| crystal | space group | case | functional | remark | result |
|---|---|---|---|---|---|
| RhBO3 | R-3c | Pb-on-Rh substitution, site fraction 1/8 | AM05 | - | calculated E_gap (HOMO-LUMO) 0.000 eV |
| Zr2CoS4 (zirconium cobalt sulfide) | Cm | (010) slab, film 8.9 angstroms in thickness | GGA-PBEsol | - | total magnetic moment per atom 0.14 Bohr magnetons per atom |
| Ga3PSb2 | R3 | - | HSEsol+SOC | - | calculated E_gap (HOMO-LUMO) 0.029 eV |
| ZrNbSi (zirconium niobium silicide) | Pnma | - | PET-OMAD-S (machine-learned potential) | without LO-TO splitting | maximum zone-center phonon frequency (no LO-TO splitting) 378 cm-1 |
| NbVC (niobium vanadium carbide) | C2/m | - | r²SCAN | - | formation energy from the elements -0.52 eV per atom |
| NbMoSn4 intermetallic | I4/mcm | Pb-on-Sn substitution, site fraction 1/16 | r²SCAN | - | density of states within about 0.4 eV of the Fermi energy 0.570 states/eV per atom |
| 1T-titanium diselenide | P-3m1 | Pb-on-Ti substitution, site fraction 1/9 | MACE-MPA-0 (machine-learned potential) | doubtful: it includes the strain energy of another functional's geometry | substitutional energy 3.62 eV |
| Rb2TeSe2 | Cmc2_1 | (110) slab, film 19.0 angstroms in thickness | HSE | - | calculated E_gap 1.78 eV |